Computed values

## a single Au adatom at a close-packed step of Pt(100)
transition-state theory on RPBE with r²SCAN+rVV10's prefactor results
remark: the same calculation in r2SCAN+rVV10 missed its lab check on barriers
rate per path of hopping on the terrace (25 °C): 9500 s⁻¹
rate per path of hopping on the terrace (100 °C): 440000 s⁻¹
rate per path of hopping on the terrace (250 °C): 3.6e+07 s⁻¹
rate per path of hopping on the terrace (400 °C): 4.1e+08 s⁻¹

## single Mg atom adsorbed at a close-packed step of Nb(110)
transition-state theory on PBEsol results
remark: the same calculation in r2SCAN+rVV10 missed its lab check on barriers; only a scale, as the barrier is under 3 kT
rate per path of hopping on the terrace (100 °C): 9.9e+10 s⁻¹
rate per path of hopping on the terrace (250 °C): 2.2e+11 s⁻¹
rate per path of hopping on the terrace (400 °C): 3.5e+11 s⁻¹

## single Fe atom adsorbed at a close-packed step of Ir(100)
transition-state theory on RPBE with r²SCAN+rVV10's prefactor results
remark: the same calculation in r2SCAN+rVV10 missed its lab check on barriers
rate per path of hopping on the terrace (25 °C): 0.0016 s⁻¹
rate per path of hopping on the terrace (100 °C): 2.0 s⁻¹
rate per path of hopping on the terrace (250 °C): 7000 s⁻¹
rate per path of hopping on the terrace (400 °C): 640000 s⁻¹

## single Pd atom adsorbed at a close-packed step of Mo(110)
transition-state theory on RPBE with r²SCAN+rVV10's prefactor results
remark: the same calculation in r2SCAN+rVV10 missed its lab check on barriers
rate per path of hopping on the terrace (25 °C): 200000 s⁻¹
rate per path of hopping on the terrace (100 °C): 4.8e+06 s⁻¹
rate per path of hopping on the terrace (250 °C): 1.8e+08 s⁻¹
rate per path of hopping on the terrace (400 °C): 1.3e+09 s⁻¹

## single Mg adatom at a type-A step edge (square microfacet) of Pd(111)
transition-state theory on RPBE with PBEsol's prefactor results
remark: the same calculation in r2SCAN+rVV10 missed its lab check on barriers; the slab's magnetism may be an artefact; only a scale, as the barrier is under 3 kT
rate per path of hopping on the terrace (25 °C): 1.8e+11 s⁻¹
rate per path of hopping on the terrace (100 °C): 3.2e+11 s⁻¹
rate per path of hopping on the terrace (250 °C): 6e+11 s⁻¹
rate per path of hopping on the terrace (400 °C): 8.6e+11 s⁻¹

## single Cu adatom at a triangular-microfacet step edge (B step) on the (0001) face of Mg
transition-state theory on r²SCAN+rVV10 results
remark: this method missed its lab check on barriers; the adatom is metastable, as it's lower once it enters or rearranges the surface; only a scale, as the barrier is under 3 kT
rate per path of hopping on the terrace (25 °C): 7.1e+11 s⁻¹
rate per path of hopping on the terrace (100 °C): 8.8e+11 s⁻¹
rate per path of hopping on the terrace (250 °C): 1.1e+12 s⁻¹
rate per path of hopping on the terrace (400 °C): 1.3e+12 s⁻¹

## single Rh adatom at a triangular-microfacet step edge (B step) on the (111) face of Ag
transition-state theory on RPBE with r²SCAN+rVV10's prefactor results
remark: the same calculation in r2SCAN+rVV10 missed its lab check on barriers; the adatom is metastable, as it's lower once it enters or rearranges the surface; only a scale, as the barrier is under 3 kT
rate per path of hopping on the terrace (25 °C): 1.6e+11 s⁻¹
rate per path of hopping on the terrace (100 °C): 2.7e+11 s⁻¹
rate per path of hopping on the terrace (250 °C): 4.8e+11 s⁻¹
rate per path of hopping on the terrace (400 °C): 6.6e+11 s⁻¹

## single Cr atom adsorbed at a close-packed step of Al(100)
transition-state theory on r²SCAN+rVV10 results
remark: this method missed its lab check on barriers
rate per path of hopping on the terrace (25 °C): 58 s⁻¹
rate per path of hopping on the terrace (100 °C): 8900 s⁻¹
rate per path of hopping on the terrace (250 °C): 2.8e+06 s⁻¹
rate per path of hopping on the terrace (400 °C): 6.6e+07 s⁻¹

## single Hf adatom at an A-type step on Hf(0001)
transition-state theory on PBEsol results
remark: the same calculation in r2SCAN+rVV10 missed its lab check on barriers; the search for paths was incomplete; only a scale, as the barrier is under 3 kT
rate per path of hopping on the terrace (25 °C): 2.8e+11 s⁻¹
rate per path of hopping on the terrace (100 °C): 3.6e+11 s⁻¹
rate per path of hopping on the terrace (250 °C): 4.8e+11 s⁻¹
rate per path of hopping on the terrace (400 °C): 5.7e+11 s⁻¹